Calculated properties

| formula | symmetry | case | method | result | lab value |
|---|---|---|---|---|---|
| rock-salt AlP | Fm-3m | - | r2SCAN+rVV10 | net moment 0.00 μB per atom | - |
| zinc metavanadate | P-3 | - | r2SCAN+U | density 4.74 g/cm³ | ZnV2O6 (C2): density 4.38 g/cm³ (single crystal, X-ray density) |
| FeNi2Ge2As | Pnma | double counting: fixed, bands: r2scan, kelvin: 600 | r2SCAN+DMFT at 600 K with a fixed double counting, paramagnetic | paramagnet's gap by DMFT 0.0 eV; paramagnet's largest lasting local moment along one axis by DMFT 0.53 μB; largest instantaneous local moment along one axis by DMFT 1.74 μB | - |
| ruthenium tetraoxide | I-43m | - | r2SCAN | net moment 0.00 μB per atom | - |
| Sn5Si | P1 | - | r2SCAN | volume 32.7 Å³ per atom | - |
| FeZrF7 | P4/mbm | - | r2SCAN+U+rVV10 | volume 13.1 Å³ per atom | - |
| ZrMoO4 | I41md | - | r2SCAN | volume 12.1 Å³ per atom | - |
| Ti3BC2 | Cmcm | - | r2SCAN | energy of formation -0.96 eV per atom | - |
| Cd2MnO4 | I4/mmm | - | r2SCAN | bulk modulus 183 GPa | - |
| Li2BeCl4 | I-42m | - | r2SCAN | density 1.80 g/cm³; energy above competing phases 6 meV/atom; cohesive energy 3.63 eV/atom | - |
| CaNiPd2 | P4/mmm | (111)-oriented surface | PBEsol | work function 3.26 eV | - |
| Au2SbI | C2/m | - | r2SCAN+rVV10 | volume 27.6 Å³ per atom | - |
| MnGaPo2 | P-3m1 | - | r2SCAN | net moment 0.00 μB per atom | - |
| LaCu3O6 | P21/c | - | r2SCAN | volume 12.0 Å³ per atom | - |
| Sr2ScRuO6 | P21/c | - | r2SCAN | shear modulus 76 GPa; Young's modulus 197 GPa | - |
| TaFe2As3 | C2/m | - | r2SCAN+rVV10 | density 9.16 g/cm³; energy above competing phases 142 meV/atom; cohesive energy 4.75 eV/atom; states at Fermi level 0.47 per eV per atom | - |
| Ni2InSb3 | P21/m | - | r2SCAN+rVV10 | volume 20.7 Å³ per atom | - |
| V4Si | Cmmm | - | r2SCAN | volume 13.0 Å³ per atom | - |
| AlV(BO3)2 | R-3 | double counting: following, bands: r2scan, kelvin: 600 | r2SCAN+DMFT at 600 K | magnetic ions' share of the states at the poorer edge of the gap by DMFT, taken as 0 if there is no gap or a wide band sets it 91 % | - |
| V8O19 | P1 | - | r2SCAN | energy of formation -2.48 eV per atom | - |
| IrI2Br2 | C2/m | - | r2SCAN+rVV10 | net moment 0.00 μB per atom | - |
| In2TeS5 | P-1 | - | r2SCAN+rVV10 | density 4.08 g/cm³; energy above competing phases 68 meV/atom; cohesive energy 3.31 eV/atom | - |
| Bi2SnO4 | P1 | - | r2SCAN+rVV10 | energy of formation -1.43 eV per atom | - |
| MoMnCo2 | Fm-3m | - | r2SCAN | largest atomic moment 3.51 μB; magnetisation 1.55 T; size of the spin polarisation at Fermi level 28 %; lead of parallel spins over the best other order 110 meV per magnetic atom | - |